Task: estimate the r2SCAN+rVV10 result for interstitial hydrogen close to the interface of a-Al2O3 on 1L WSe2 (0.4 Å into monolayer WSe2 from interface 2, bonded to 1 O in charge state +1 and to 1 Al in charge state -1) (remark: one site in one model; a metastable level in HSE06; its depth differs with its charge; the same calculation in HSE06 missed its lab check).
Answer: CTL (0/-1) referenced to the VBM of single-layer WSe2 0.26 eV